DFT results

r2SCAN+rVV10 run on RhMoCl6 (P2/c) finished: cell volume per atom = 22.6 Å3/atom
optB86b-vdW run on SbCl5·H2O (P1) finished: cell volume per atom = 22.7 Å3/atom